Simulation summary

Crystal  Symmetry  Method  Formation energy [eV/atom]
ordered MgAsS$_{2}$Br$_{0.5}$Cl$_{0.5}$  Cm  DFT-HSE06  -0.92
AsBa$_{2}$HgSb  P2$_{1}$/m  DFT-r2SCAN  -1.04